Simulation summary

LAK on r²SCAN geometries run on Ge (Fd-3m) with Te on 1.85% of the Ge sites (8.1×10²⁰ cm⁻³), periodic array of neutral dopants, at the undoped r2SCAN lattice, no spin-orbit coupling, conduction band edge taken at L (remark: not checked against measurements) finished: E(lowest split CBM level, doped) − E_CBM(undoped) = -0.199 eV, spectral weight of the lowest CBM-derived level = 82 %, shift with doping of the next-to-lowest level of the split conduction band minimum (CBM) = 0.318 eV, spectral weight (split conduction band edge, 2nd-lowest level) = 16 %
LAK on r²SCAN geometries run on amorphous mixed oxide of indium, gallium and zinc in the atomic proportions 3:1:1, O atom (neighbours Ga at 1.96 Å (which has 3 O), In at 2.15 Å (4 O), In at 2.23 Å (5 O), In at 2.35 Å (6 O); 2.56 Å from the defect) at an O vacancy holding one H (charge 0; as H on metal; the missing O was bonded to 3 In and 1 Ga; nearest metals Ga at 1.6 Å, In at 2.3 Å, In at 2.5 Å, In at 3.6 Å and Ga at 3.8 Å) (remark: not checked against measurements; a learned potential made the glass; it may ionize in a larger cell; this form is never the stable one in HSE06) finished: ¹⁷O isotropic hyperfine coupling constant = -120 MHz, oxygen-17 principal hyperfine parameter A of smallest magnitude = -109 MHz, principal ¹⁷O HFCC (middle in magnitude) = -109 MHz, ¹⁷O hyperfine coupling A_zz (largest-magnitude principal value) = -143 MHz